| Compound | Space group | Functional | Maximum local spin moment [μ_B] |
|---|---|---|---|
| FeLiNaF5 | #2 | r²SCAN | 4.280 |